First-principles data

Calculations on Pb₂CdSnTe₄ (P2/m) with N12 yield a calculated band gap of 0.00 eV.
With r²SCAN, we obtain for BeHg3S4 (P-43m) a formation energy of -0.44 eV/atom.